formula & space group & case & method & remark & result \\
\hline
Bi(HSeO3)(SeO3) & Cc & - & r2SCAN+rVV10 and r2SCAN & - & strongest infrared line 3129 cm-1; strongest infrared line's intensity 3681 km/mol; total infrared intensity 10004 km/mol; highest polar longitudinal frequency 3186 cm-1 \\
magnesium cadmium oxide MgCd$_2$O$_3$ & #9 & - & r²SCAN & - & isochoric specific heat at 298 K 0.407 J/(g K) \\
indium(I) chloride (InCl) & #63 & - & r2SCAN+rVV10 and r2SCAN & - & mean longitudinal polar phonon 21 meV \\
Sr3Al3TaSi2O14 & P321 & at 300 K & r²SCAN & - & lattice thermal conductivity (a) 2.2 W/(m K); lattice thermal conductivity (b) 2.2 W/(m K); lattice thermal conductivity (c) 3.8 W/(m K) \\
thallium copper zirconium selenide TlCuZrSe$_3$ & #63 & temp. 300 K & r²SCAN & - & median speed (heat carriers along the worst direction) 1.5 km/s; median lifetime (heat carriers along the worst direction) 18 ps \\
Ti$_2$Ge$_3$Si & #20 & temp. 300 K & r²SCAN & - & frequency below which heat is carried (50%) 62 cm-1; frequency below which heat is carried (90%) 146 cm-1 \\
zinc beryllium oxide ZnBe$_3$O$_4$ & #121 & - & r²SCAN & signs depend on the cell's orientation & electrons' part of the Pockels coefficient (r41) -0.06 pm/V; electrons' part of the Pockels coefficient (r63) -0.06 pm/V \\
ferroelectric lithium niobate & - & electrons & PBEsol on HSE06 bands+SOC & Along at least one direction, the mobility isn't converged; The power factor isn't converged with the carriers' mesh of wavevectors & drift mobility at 300 K 8.0 cm²/(V s); weighted mobility at 300 K 86 cm²/(V s); diffusion coefficient at 300 K 0.21 cm²/s; momentum relaxation time at 300 K 6.7 fs; conductivity mass at 300 K 1.5 m_e; density of states mass of all valleys at 300 K 4.9 m_e \\